DFT results

Formula	Symmetry	System	Functional	Remark	Result
rhombohedral CaPbSe2	R-3m, rhombohedral	-	PET-MAD-S 1.6 (machine-learned potential)	-	elastic stiffness coefficient c44 40.93 GPa; VRH Poisson's ratio 0.242; longitudinal sound velocity vl (polycrystalline) 3.876 km s⁻¹; transverse wave speed cT in a polycrystalline solid 2.260 km s⁻¹; Debye temperature from elastic wave velocities 245.7 K
tetragonal GaAl4P2As3	I-4m2, tetragonal	-	GFN1-xTB (tight binding)	-	elastic stiffness coefficient c44 42.07 GPa; VRH Poisson's ratio 0.298; calculated Vickers hardness (empirical relation) 4.774 GPa; longitudinal sound velocity vl (polycrystalline) 5.567 km s⁻¹; transverse wave speed cT in a polycrystalline solid 2.987 km s⁻¹; Debye temperature from elastic wave velocities 355.7 K
monoclinic Cd3Zn2Se3STe	Cm, monoclinic	-	Stillinger-Weber (force field)	-	lowest optical-branch frequency at the BZ center (negative for an imaginary mode) 59.86 1/cm
tetragonal In2Al3PAs4	I-4m2, tetragonal	at 6 GPa	r²SCAN	-	volume strain εV -6.985 %
SnHg2ZnTe4	P3m1	-	HSE	-	computed lowest direct bandgap 0.623 eV; direction-averaged hole mass mh (harmonic mean) 0.255 m_0
tetragonal Ti2PtPdCu2Al2	P-4m2, tetragonal	-	r²SCAN	-	ΔHf -0.7 eV per atom
monoclinic PtPdSe4	C2/m, monoclinic	(100)-plane biaxial strain: -0.75%	r2SCAN+D3(BJ)-ATM	-	computed band gap 0.0 eV
B8 aluminum arsenide	-	-	GFN1-xTB (tight binding)	doubtful: it relaxed to a cell whose proportions differ from the given one's by over 8%	lowest optical-branch frequency at the BZ center (negative for an imaginary mode) 116.9 1/cm
hexagonal Ba2Ag2AsP	P-6m2, hexagonal	-	HSE	-	computed band gap 0.8 eV
orthorhombic YGaAl3N5	Imm2, orthorhombic	+1.5% biaxial strain parallel to (100), zero out-of-plane strain	GGA-PBEsol	without LO-TO splitting	highest Γ-point phonon frequency 749 1/cm
monoclinic Na3TaSe3S	Cm, monoclinic	-	SevenNet-0 (machine-learned potential)	-	ΔHf -1.0 eV per atom
V7Ge	Pm-3	-	r2SCAN+SOC	-	ΔHf -0.2 eV per atom